DFT results

## Mn2FeIr2CoAl2 [P-4m2]
PBEsol results
elastic constant C13: 196.2 GPa
elastic constant C33: 296.2 GPa
elastic constant C44: 157.8 GPa
largest spin moment on one atom: 2.826 μB
Poisson's ratio (Hill average): 0.312
longitudinal speed of sound in a polycrystal: 5.691 km/s

## lanthanum hafnium rhodium silicide La2HfRh4Si3 [P-4m2]
PET-MAD-S 1.6 (machine-learned potential) results
bulk modulus: 127 GPa

## SnZnSe2 [P3m1]
vdW-DF-cx results
hole mass (harmonic mean over directions): 0.236 m_e

## Ba2Li6In [P-3m1], +3% uniaxial strain along [0001], other dimensions held
r²SCAN results
remark: doubtful: the k-mesh, or the interpolation on it, may be too coarse
mean distance to the nearest neighbour: 3.186 Å
shortest distance from Li to its first shell of neighbours: 3.061 Å